First-principles data

crystal; symmetry; method; heat of formation [eV/atom]
Pb4S3Br2; Cmcm, #63; r²SCAN+rVV10; -0.76
La2Co4SnGe3; P4mm, #99; r2SCAN; -0.45